DFT results

CsCaHCl2 (P4/mmm); r2SCAN+rVV10; conduction-band effective mass parallel to the ab plane: 0.65 m_e; conduction-band effective mass along c: 0.88 m_e